Calculated properties

compound & space group & case & method & remark & CQ(⁹¹Zr) [MHz] \\
\hline
monoclinic O2Zr & - & point defect Cl_O, charge 0, spin 1/2, on the O site with 3 Zr at a mean 2.09 Å, about C1 symmetry, nucleus: Zr with 7 O at 2.03 to 2.32 Å, 4.02 Å from the atom with the most spin & PBEsol on HSE06 geometries & not checked against measurements & -27.0 \\
HfZrO4 & Pc & Fe on Hf's site, polar orthorhombic phase, Hf and Zr in alternate (001) planes, charge +2, spin 2, about C1 symmetry, nucleus: Zr with 7 O at 2.01 to 2.35 Å, 3.28 Å from the atom with the most spin & DD-PBE0 on HSE06 geometries & not checked against measurements; a lower, rearranged state exists; the ground state is unsure & 32.8 \\